{"compound": "C3H9ClSi", "space_group": "P21/m, No. 11", "method": "r2SCAN+D3(BJ)-ATM", "remark": "doubtful", "direction-averaged hole mass m_h (harmonic mean) [m0]": 2.082}
{"compound": "Nb3Ir3Ge2Si", "space_group": "P-62m, No. 189", "method": "r²SCAN", "remark": "doubtful: the average over energy may be far from the value at the Fermi level itself, and can even change the other way", "density of states within about 0.2 eV of the Fermi energy [states/eV per atom]": 0.858}